DFT results

| Compound | Space group | Functional | Average interband dielectric loss factor ε″ over the 800–2500 nm band |
|---|---|---|---|
| RuNi2Ta2 | P4/mbm, No. 127 | DFT (r2SCAN) | 38 |
| Al6AuDy2Si4 | R-3m, No. 166 | DFT (r2SCAN) | 16 |
| Pd4Y3Ge4 | Immm, No. 71 | DFT (r2SCAN) | 22 |
| ordered Zr0.5Ti0.5Co | P4/mmm, No. 123 | DFT (r2SCAN) | 20 |
| SnAgTeS4 | Imma, No. 74 | DFT (r2SCAN) | 5.3 |
| PtSmGe | Pnma, No. 62 | DFT (r2SCAN) | 22 |
| PtAg2Au4 | C2/m | DFT (r2SCAN) | 33 |
| CoCaGe3 | I4mm, No. 107 | DFT (r2SCAN) | 41 |